Calculated properties

| crystal | space group | functional | remark | total magnetic moment per atom [μ_B/atom] |
|---|---|---|---|---|
| Hf2PSe2 | R-3m | r²SCAN | - | 0.00 |
| HfTaSe4 | C2/m | r2SCAN+D4 | - | 0.00 |
| Cd2ZnS3 | Imm2 | r2SCAN+rVV10 | - | 0.00 |
| Tl2SnAs2Se6 | P-3 | vdW-DF3-opt2 | - | 0.00 |
| Sr2Mg12Ag7 | P-6 | r2SCAN+rVV10 | - | 0.00 |
| Ti3Pt7 | C2/m | r²SCAN | - | 0.00 |
| Ag3BiSe4 | Cm | r2SCAN+rVV10 | - | 0.00 |
| Mo4O4(PO4)5 | Cc | r2SCAN+U | the magnetic order is undecided | 0.03 |